{"compound": "tetragonal AuIn", "space_group": "P4/mmm, tetragonal", "system": "+2% uniaxial strain along [001]", "method": "PBE", "remark": "without LO-TO splitting", "highest optical phonon frequency at Γ [1/cm]": 81}
{"compound": "WP", "space_group": "P-6m2", "method": "PET-OMat-S (machine-learned potential)", "remark": "without LO-TO splitting", "highest optical phonon frequency at Γ [1/cm]": 390}
{"compound": "trigonal NbSiC2", "space_group": "P3m1, trigonal", "method": "PET-OMat-S (machine-learned potential)", "remark": "without LO-TO splitting", "highest optical phonon frequency at Γ [1/cm]": 770}
{"compound": "tetragonal ZrMn4Al8", "space_group": "I4/mmm, tetragonal", "method": "MACE-MPA-0 (machine-learned potential)", "remark": "without LO-TO splitting", "highest optical phonon frequency at Γ [1/cm]": 337}
{"compound": "tetragonal TiSiO4", "space_group": "P-421m, tetragonal", "method": "SevenNet-0 (machine-learned potential)", "remark": "without LO-TO splitting", "highest optical phonon frequency at Γ [1/cm]": 852}
{"compound": "MgI2", "system": "atomically thin sheet", "method": "MACE-MPA-0 (machine-learned potential)", "remark": "without LO-TO splitting", "highest optical phonon frequency at Γ [1/cm]": 295}
{"compound": "rock-salt ZrN", "space_group": "Fm-3m", "method": "rev-vdW-DF2", "remark": "without LO-TO splitting", "highest optical phonon frequency at Γ [1/cm]": 494}
{"compound": "orthorhombic B3N2P", "space_group": "Imm2, orthorhombic", "method": "PBE", "remark": "without LO-TO splitting", "highest optical phonon frequency at Γ [1/cm]": 984}